Simulation summary

* B1 AlN(110) surface, 11.5 Å film: PBE0@PBE electron affinity 2.75 eV; vs experiment: AlN (P63mc): electron affinity 1.9 eV
* CdCl2 (P-4m2), sheet, 2 layers: r2SCAN+D3(BJ) mean distance to the nearest neighbour 2.481 Å
* HfZr2SeS5, sheet: hybrid DFT (HSE06) ionization energy 6.74 eV
* ordered Cd0.5Zn0.5O(11-20) surface (P3m1), 5.1 Å film: DFT (r2SCAN) ionization energy 5.87 eV
* InAl2PAs2 (I-4m2): DFT (PBEsol) bulk modulus 71 GPa
* Ga3AsP2 (Cmc2_1): DFT (PBEsol) lattice constant a 11.64 Å, lattice constant b 6.724 Å, lattice constant c 6.398 Å, density 4.589 g/cm³, mean distance to the nearest neighbour 2.367 Å, mean distance from Ga to its 4 nearest neighbours 2.385 Å
* Ga2AlN3 (gallium aluminum nitride) (Imm2), Ti_Ga center, 1 in 10: DFT (r2SCAN) net spin moment of the cell 0.926 μB, largest spin moment on one atom 0.602 μB
* ZrTiSi4 (Pmmn), (010) surface, 5.4 Å film: DFT (PBEsol) work function 4.25 eV
* SnSb2S2Te2 (R3m), Sb_Te[0] center (3-fold site), 28-atom cell: rev-vdW-DF2 mean outward shift of the defect site's first shell of neighbours -0.137 Å, largest shift of a host atom 0.158 Å
* wurtzite CuI(10-10) surface (P6_3mc), 3.7 Å film: PET-MAD-S 1.6+D3(BJ) (machine-learned potential) surface energy 0.27 J/m2
* CdInAlO4 (cadmium indium aluminum oxide) (R3m): DFT (PBEsol) calculated widest gap near the Fermi level 0.997 eV, calculated gap between filled and empty levels 0.997 eV
* CdAs (Pbca), (010) surface, 7.8 Å film: DFT (PBEsol) mean distance to the nearest neighbour 2.556 Å, distance between the film's outermost nuclei 5.496 Å, shortest distance between two atoms 2.479 Å